triclinic CuC₂NH₂Br in P1̄ by r2SCAN+rVV10 -> m_e* at 15° from b 1.3 mₑ, effective electron mass at 11° to the a direction 6.1 mₑ, electron effective mass at 5° from the normal to the ab plane 32 mₑ
hexagonal AgKSe in P6₃/mmc by r2SCAN+SOC -> valence-band spin splitting Δ_v 0.00 meV, spin-splitting coefficient α_VB 0.00 eV Å, spin-splitting energy ΔE (CB) 0.00 meV, conduction-band spin-splitting constant α 0.00 eV Å
tetragonal MgNbO₆Pt in P4₂nm by r²SCAN -> computed band gap of the insulating spin channel 1.77 eV
rhombohedral S₈Sc₅Y₃ in R3̄m by r²SCAN -> C11 169 GPa, C12 56.1 GPa, C13 82.3 GPa, C33 146 GPa, C44 82.0 GPa, C14 -35.0 GPa
orthorhombic Ir₂MgPdY₃Zn₂ in Amm2 by r²SCAN -> hyperbolic bandwidth 0.00 eV, mean ε2 over 800–2500 nm (interband only, no Drude term) 42
monoclinic Al₄Ga₅Zn in C2/m by r²SCAN -> n(Zn 3d) per atom summed over filled states 9.9, band center ε_3d − E_F of occupied Zn states -7.90 eV, n(Ga 4s) per atom summed over filled states 1.2, band center ε_4s − E_F of occupied Ga states -5.74 eV, n(Ga 4p) per atom summed over filled states 2.0, band center ε_4p − E_F of occupied Ga states -3.96 eV
EuNi9Ge4 in I4/mcm by r²SCAN -> ΔE_f -0.3 eV atom⁻¹
tetragonal CaLa₅Mg₄ in P4/mmm by r²SCAN -> bulk modulus B 30 GPa